DFT results

At the r2SCAN+rVV10 shifted to the HSE06 gap level, Na3Mg2UTe6 in C2/m shows a calculated onset energy in excess of the band gap Eg of 0.14 eV, a direct absorption onset at α = 10 μm⁻¹ of 1.66 eV, a direct optical absorption coefficient α at λ = 589 nm of 18 per μm and a η_max of an ideal 0.5 μm thick solar cell (direct transitions only) of 29.5 %. At the r2SCAN shifted to the HSE06 gap level, Bi4MnS7 in C2/m shows a calculated onset energy in excess of the band gap Eg of 0.57 eV, a direct absorption onset at α = 10 μm⁻¹ of 2.56 eV, a direct optical absorption coefficient α at λ = 589 nm of 0.34 per μm and a η_max of an ideal 0.5 μm thick solar cell (direct transitions only) of 14.3 %. At the r2SCAN+rVV10 shifted to the HSE06 gap level, Cs₂VPoSe₂ in C2/m shows a calculated onset energy in excess of the band gap Eg of 0.28 eV, a direct absorption onset at α = 10 μm⁻¹ of 2.43 eV, a direct optical absorption coefficient α at λ = 589 nm of 0.80 per μm and a η_max of an ideal 0.5 μm thick solar cell (direct transitions only) of 15.3 %. According to r2SCAN+U shifted to the HSE06 gap, Ba2Nb3WO12 in R-3m has a calculated onset energy in excess of the band gap Eg of 0.33 eV, a direct absorption onset at α = 10 μm⁻¹ of 3.85 eV, a direct optical absorption coefficient α at λ = 589 nm of 0.96 per μm and a η_max of an ideal 0.5 μm thick solar cell (direct transitions only) of 15.6 %. At the r2SCAN+rVV10 shifted to the HSE06 gap level, K₂CaYbP₂ in P4̄m2 shows a calculated onset energy in excess of the band gap Eg of 0.08 eV, a direct absorption onset at α = 10 μm⁻¹ of 1.92 eV, a direct optical absorption coefficient α at λ = 589 nm of 13 per μm and a η_max of an ideal 0.5 μm thick solar cell (direct transitions only) of 27.8 %. At the r2SCAN+rVV10 shifted to the HSE06 gap level, Rb2Na2ZrTe4 in C222 shows a calculated onset energy in excess of the band gap Eg of 0.20 eV, a direct absorption onset at α = 10 μm⁻¹ of 3.08 eV, a direct optical absorption coefficient α at λ = 589 nm of 0.00 per μm and a η_max of an ideal 0.5 μm thick solar cell (direct transitions only) of 11.5 %. According to r2SCAN shifted to the HSE06 gap, CrBON in Pmc21 has a calculated onset energy in excess of the band gap Eg of 0.25 eV, a direct absorption onset at α = 10 μm⁻¹ of 2.47 eV, a direct optical absorption coefficient α at λ = 589 nm of 0.00 per μm and a η_max of an ideal 0.5 μm thick solar cell (direct transitions only) of 12.3 %. At the r2SCAN+rVV10 shifted to the HSE06 gap level, Sr₄BiAsI₂ in P2/m shows a calculated onset energy in excess of the band gap Eg of 0.32 eV, a direct absorption onset at α = 10 μm⁻¹ of 2.41 eV, a direct optical absorption coefficient α at λ = 589 nm of 4.6 per μm and a η_max of an ideal 0.5 μm thick solar cell (direct transitions only) of 24.7 %. At the r2SCAN+rVV10 shifted to the HSE06 gap level, Cs₄Y₃UTe₈ in R3̄m shows a calculated onset energy in excess of the band gap Eg of 0.03 eV, a direct absorption onset at α = 10 μm⁻¹ of 3.43 eV, a direct optical absorption coefficient α at λ = 589 nm of 2.0 per μm and a η_max of an ideal 0.5 μm thick solar cell (direct transitions only) of 27.5 %. According to r2SCAN shifted to the HSE06 gap, RbNb₂PS₁₀ in Pc has a calculated onset energy in excess of the band gap Eg of 0.01 eV, a direct absorption onset at α = 10 μm⁻¹ of 3.27 eV, a direct optical absorption coefficient α at λ = 589 nm of 0.00 per μm and a η_max of an ideal 0.5 μm thick solar cell (direct transitions only) of 10.7 %. According to r2SCAN+U shifted to the HSE06 gap, FePtSbO₆ in P3̄1c has a calculated onset energy in excess of the band gap Eg of 0.08 eV, a direct absorption onset at α = 10 μm⁻¹ of 2.94 eV, a direct optical absorption coefficient α at λ = 589 nm of 0.00 per μm and a η_max of an ideal 0.5 μm thick solar cell (direct transitions only) of 7.3 %. At the r2SCAN shifted to the HSE06 gap level, K₂C₃O₅N₄ in P2₁/c shows a calculated onset energy in excess of the band gap Eg of 0.00 eV, a direct absorption onset at α = 10 μm⁻¹ of 2.68 eV, a direct optical absorption coefficient α at λ = 589 nm of 0.00 per μm and a η_max of an ideal 0.5 μm thick solar cell (direct transitions only) of 9.4 %. According to r2SCAN+U+rVV10 shifted to the HSE06 gap, CsLiVCl₆ in P312 has a calculated onset energy in excess of the band gap Eg of 0.02 eV, a direct absorption onset at α = 10 μm⁻¹ of 3.09 eV, a direct optical absorption coefficient α at λ = 589 nm of 0.00 per μm and a η_max of an ideal 0.5 μm thick solar cell (direct transitions only) of 9.5 %. According to r2SCAN shifted to the HSE06 gap, EuGdCuO4 in I4mm has a calculated onset energy in excess of the band gap Eg of 0.59 eV, a direct absorption onset at α = 10 μm⁻¹ of 3.55 eV, a direct optical absorption coefficient α at λ = 589 nm of 0.00 per μm and a η_max of an ideal 0.5 μm thick solar cell (direct transitions only) of 3.1 %. At the r2SCAN shifted to the HSE06 gap level, BaRuTeO₆ in P312 shows a calculated onset energy in excess of the band gap Eg of 0.03 eV, a direct absorption onset at α = 10 μm⁻¹ of 2.19 eV, a direct optical absorption coefficient α at λ = 589 nm of 0.00 per μm and a η_max of an ideal 0.5 μm thick solar cell (direct transitions only) of 17.7 %. According to r2SCAN+rVV10 shifted to the HSE06 gap, RaMn₂Sb₂ in I4/mmm has a calculated onset energy in excess of the band gap Eg of 0.34 eV, a direct absorption onset at α = 10 μm⁻¹ of 1.71 eV, a direct optical absorption coefficient α at λ = 589 nm of 16 per μm and a η_max of an ideal 0.5 μm thick solar cell (direct transitions only) of 21.1 %. According to r2SCAN shifted to the HSE06 gap + SOC, Tl₂PbHgO₂ in P2₁/m has a calculated onset energy in excess of the band gap Eg of 0.77 eV, a direct absorption onset at α = 10 μm⁻¹ of 1.89 eV, a direct optical absorption coefficient α at λ = 589 nm of 12 per μm and a η_max of an ideal 0.5 μm thick solar cell (direct transitions only) of 7.7 %. According to r2SCAN+rVV10 shifted to the HSE06 gap, Ag₂CdSiTe₄ in I4̄2m has a calculated onset energy in excess of the band gap Eg of 0.07 eV, a direct absorption onset at α = 10 μm⁻¹ of 2.03 eV, a direct optical absorption coefficient α at λ = 589 nm of 14 per μm and a η_max of an ideal 0.5 μm thick solar cell (direct transitions only) of 30.1 %. At the r2SCAN shifted to the HSE06 gap level, LiRhF₅ in C2/c shows a calculated onset energy in excess of the band gap Eg of 0.02 eV, a direct absorption onset at α = 10 μm⁻¹ of 3.87 eV, a direct optical absorption coefficient α at λ = 589 nm of 0.00 per μm and a η_max of an ideal 0.5 μm thick solar cell (direct transitions only) of 11.3 %. According to r2SCAN shifted to the HSE06 gap + SOC, Ba₂SrBi₂ in Ibam has a calculated onset energy in excess of the band gap Eg of 0.42 eV, a direct absorption onset at α = 10 μm⁻¹ of 1.70 eV, a direct optical absorption coefficient α at λ = 589 nm of 29 per μm and a η_max of an ideal 0.5 μm thick solar cell (direct transitions only) of 8.2 %. At the r2SCAN+rVV10 shifted to the HSE06 gap level, C₁₃H₁₂O₂ in P1̄ shows a calculated onset energy in excess of the band gap Eg of 0.09 eV, a direct absorption onset at α = 10 μm⁻¹ of 2.94 eV, a direct optical absorption coefficient α at λ = 589 nm of 0.00 per μm and a η_max of an ideal 0.5 μm thick solar cell (direct transitions only) of 8.7 %. At the r2SCAN shifted to the HSE06 gap level, Mg₂MnSc₂S₆ in C2/m shows a calculated onset energy in excess of the band gap Eg of 0.34 eV, a direct absorption onset at α = 10 μm⁻¹ of 3.92 eV, a direct optical absorption coefficient α at λ = 589 nm of 0.00 per μm and a η_max of an ideal 0.5 μm thick solar cell (direct transitions only) of 8.5 %. According to r2SCAN shifted to the HSE06 gap, BaAgScS₃ in Cmcm has a calculated onset energy in excess of the band gap Eg of 0.25 eV, a direct absorption onset at α = 10 μm⁻¹ of 3.31 eV, a direct optical absorption coefficient α at λ = 589 nm of 0.00 per μm and a η_max of an ideal 0.5 μm thick solar cell (direct transitions only) of 10.8 %. At the r2SCAN shifted to the HSE06 gap level, NaRuP₂O₇ in C2 shows a calculated onset energy in excess of the band gap Eg of 0.28 eV, a direct absorption onset at α = 10 μm⁻¹ of 4.35 eV, a direct optical absorption coefficient α at λ = 589 nm of 0.00 per μm and a η_max of an ideal 0.5 μm thick solar cell (direct transitions only) of 9.8 %.